At the PBEsol level, ScCoSn4 [Fmmm] shows a density of states within about 0.4 eV of the Fermi level of 0.537 states/eV per atom.
At the AM05 level, RhAsTe [P2_13] (remark: doubtful: it includes the strain energy of another functional's geometry) shows a formation energy of -0.5 eV/atom.
According to HSE06, a N dopant on a S site (N(S)) in Pd3In2S2 [R-3m] (1 in 8) has a substitution energy of 2.7 eV.
According to r2SCAN, a (11-20)-oriented surface of CsInVCl6 [P312] (9.8 Å film) (remark: not the ground state; doubtful: the cell's symmetry or starting geometry may have kept it from a lower structure) has a surface energy of 0.3 J/m2.
According to PBEsol, a (100)-oriented surface of Cr5Co [Cmmm] (4.0 Å film) (remark: doubtful) has a mean distance to the nearest neighbour of 2.306 Å, a distance between the film's outermost nuclei of 1.999 Å and a shortest distance between two atoms of 2.271 Å.
At the DD-r²SCANH level, ilmenite-type CuVO3 [R-3] shows a calculated widest gap near the Fermi level of 1.016 eV and a calculated gap between filled and empty levels of 1.016 eV.
At the LDA level, Hf6Zn5CoN2 [R-3m] (far pair) (remark: doubtful: it includes the strain energy of another functional's geometry) shows an interaction energy of the pair (negative for attraction) of -0.171 eV.
According to r2SCAN, a (11-20)-oriented surface of MgV4GaC2 [P-6m2] (5.8 Å film) has a density of states within about 0.2 eV of the Fermi level of 0.677 states/eV per atom.
At the MACE-MPA-0 (machine-learned potential) level, La6IrTe2 [P-62m] shows a shear modulus (Hill average) of 23.17 GPa, a Young's modulus (Hill average) of 61.10 GPa, an elastic constant C11 of 87.13 GPa, an elastic constant C12 of 46.30 GPa, an elastic constant C13 of 39.56 GPa and an elastic constant C33 of 80.92 GPa.
According to r²SCAN+D3(BJ), a 2D form of InGaS3 [Cmc2_1] (2 layers) has a hole mass (harmonic mean over directions) of 1.615 m_e.
According to PBEsol, a (11-20)-oriented surface of CaLaPd4Ga2 [P-6m2] (8.7 Å film) has a calculated band gap of 0.0 eV.
According to r2SCAN, a (010)-oriented surface of Ga3AlN4 [Cm] (6.3 Å film) has an electron affinity of 3.6 eV.